{"formula": "TaW2C3", "sg": "P-6m2", "case": "neutral Ta-on-W antisite, 24-atom cell, from the pure elements", "xc": "PET-OMat-S (machine-learned potential)", "formation energy [eV]": -0.12}
{"formula": "Ge1 Pt4 Si1", "sg": "Cmmm", "case": "neutral Si on the Ge site (SiGe), 24-atom cell", "xc": "r2SCAN", "average displacement of first-nearest-neighbor atoms away from the defect site [Å]": -0.045, "greatest distance moved by any host atom [Å]": 0.048}